SrCaGe(001) surface (Pnma, no. 62), d_slab = 18.4 Å by PBE+D3(BJ) => ionisation energy 2.52 eV
CdI2-type SnSe₂, freestanding sheet, 4-layer by HSE06@PBE => ionisation energy 6.30 eV
BiSb₅Te₉ (Cm, no. 8), freestanding sheet, layer number N = 1 by r2SCAN+D3(BJ)-ATM => ionisation energy 5.13 eV
In₅GaAs₆(010) surface (Cm, no. 8), d_slab = 6.5 Å by DFT (r2SCAN) => ionisation energy 5.11 eV